Computed values

Q: What does PBEsol ΔSCF on r²SCAN+rVV10 geometries give for a surface Hf atom (bonded to 4 O and 2 F, and to O of the adsorbate; 1.1 Å below the adsorbate-free surface's top heavy atom) beside intact adsorbed O3 on HfO2(001) (monoclinic, fluorinated, bridging F: 7.6 nm⁻²) (coverage 0.95 per nm²) (remark: its lab check passed, but had no case like this; one of several forms of this termination; the surface is metastable, as it has a lower form; less sure for a transition metal in a compound)?
A: The ΔE_B(Hf 4f7/2) relative to the substrate line is 0.16 eV.